DFT results

1. SnPt₂STe₂Se₃ (Cm): optB88-vdW (remark: doubtful: it includes the strain energy of another functional's geometry) alloy formation enthalpy from the Cm parent compounds SnPt₂SSe₅ and SnPt₂STe₅ 1.315 meV atom⁻¹